First-principles data

- an adatom of Ru on free-standing monolayer 2H-MoSe2: DFT-HSE06 (remark: the same atoms are lower as another defect; such sites, shapes and spins missed their lab check) Δz of Ru above the outermost atomic plane (q = 0) 1.23 angstrom, q_Bader(Ru), charge state 0 0.18 e, total magnetic moment (spin only) in charge state -1 1 μ_B, nearest-neighbor distance of the Ru atom (to Se) in the -1 charge state 2.29 angstrom, Δz of Ru above the outermost atomic plane (q = -1) 1.15 angstrom, q_Bader(Ru), charge state -1 0.03 e
- Ru adatom on a freestanding 2H-WSe2 monolayer: DFT-HSE06 (remark: the same atoms are lower as another defect; such sites, shapes and spins missed their lab check) Δz of Ru above the outermost atomic plane (q = 0) 1.24 angstrom, q_Bader(Ru), charge state 0 0.15 e, total magnetic moment (spin only) in charge state -1 1 μ_B, nearest-neighbor distance of the Ru atom (to Se) in the -1 charge state 2.30 angstrom, Δz of Ru above the outermost atomic plane (q = -1) 1.15 angstrom, q_Bader(Ru), charge state -1 -0.03 e